* (101) surface of α-cristobalite SiO2 with 4.9 Q³ silanols/nm², band of the Si-O stretch of OH bonded to Si (one mode per cell) at the reacting site after the step O-Hf(C5H5)(NMe2)(OH)* + H2O → O-Hf(C5H5)(OH)2* + HNMe2 (earlier: HfCp(NMe2)3 binds at O-H and loses NMe2 as HNMe2, then H2O replaces the grafted group's NMe2 with OH, releasing HNMe2), cell covering 1.6 square nanometres: rev-vdW-DF2 (remark: such values missed their lab check in r2SCAN+rVV10; the product may have lower forms) harmonic frequency 916 cm^-1
* hydroxylated m-HfO2(-111) with 2.3 terminal and 2.3 bridging OH groups per nm², band of the O-H stretch of OH bonded to Hf (one mode per cell) at the reacting site before the step O-H* + AlEt3 → O-AlEt2* + C2H6, cell covering 1.3 square nanometres: r2SCAN+rVV10 (remark: such values missed their lab check in r2SCAN+rVV10) harmonic frequency 3811 cm^-1, anharmonic wavenumber estimated from a Morse potential 3625 cm^-1, vibrational wavenumber in the harmonic approximation with hydrogen exchanged for deuterium 2774 cm^-1
* Mo(110) with no preadsorbed species, gain peak (mostly the antisymmetric deformation of CH3 bonded to three Mo) in the infrared difference spectrum (after less before, reacting groups only, field normal to the surface, 20 cm-1 line width) of the step InMe3 → InMe2* + Me*, cell covering 1.1 square nanometres: r2SCAN+rVV10 (remark: such values missed their lab check in r2SCAN+rVV10; the product may have lower forms) harmonic frequency 1282 cm^-1
* otherwise hydrogen-terminated Si(110) surface, band of the symmetric Si-Cl stretch of Cl bonded to Si (mixed with the motion of the slab's own bonds; Si-Si stretch of Si bonded to three Cl and Si; the lower in wavenumber of 2 such; one mode per cell) at the reacting site after the step SiCl4(g) → SiCl3* + Cl* (at two bonded surface atoms (bare Si and bare Si)), cell covering 1.3 square nanometres: r2SCAN+rVV10 (remark: the product may have lower forms; less sure, as it couples to atoms that were held) harmonic frequency 384 cm^-1, vibrational wavenumber in the harmonic approximation with hydrogen exchanged for deuterium 383 cm^-1
* Ru(0001) with no preadsorbed species, band of the in-plane vibration of H bonded to three Ru (2 modes per cell) at the reacting site after the step Pt(MeCp)Me3 → C9H15Pt* + H* (Pt(MeCp)Me3 dissociates at a C-H bond of the ring's methyl), cell covering 1.0 square nanometres: DFT (PBEsol) (remark: such values missed their lab check in r2SCAN+rVV10; the product may have lower forms) intensity-weighted ⟨ν̃_harm⟩ 759 cm^-1